Computed values

[r²SCAN+SOC] Mo₂WNbS₈ in Imm2, No. 44 (remark: doubtful: it includes the strain energy of another functional's geometry): formation energy from the elements = -1.02 eV atom⁻¹
[DFT (LDA)] AlInO₃ in R32, No. 155 (remark: doubtful: it includes the strain energy of another functional's geometry): formation energy from the elements = -2.50 eV atom⁻¹
[DFT-PBEsol] GeBiInTe4 in I-4m2: formation energy from the elements = -0.07 eV atom⁻¹
[DFT (r2SCAN)] fluorite titanium dioxide: formation energy from the elements = -3.10 eV atom⁻¹; vs experimental value: TiO2 (phase not stated): formation enthalpy -938.7 kJ/mol (298 K)
[PBE+D3(BJ)] PtZrS₄ in C2/m, No. 12: formation energy from the elements = -0.99 eV atom⁻¹
[DFT (LDA)] Al₃Co₆TaTi₂ in Pmm2, No. 25 (remark: doubtful: it includes the strain energy of another functional's geometry): formation energy from the elements = -0.42 eV atom⁻¹
[DFT-PBE] InAgK₄H₈ in Cmmm, No. 65: formation energy from the elements = 0.07 eV atom⁻¹
[revTPSS] ordered FeGe₀.₂₅Si₀.₇₅ in R3, No. 146 (remark: doubtful: it includes the strain energy of another functional's geometry): formation energy from the elements = -0.51 eV atom⁻¹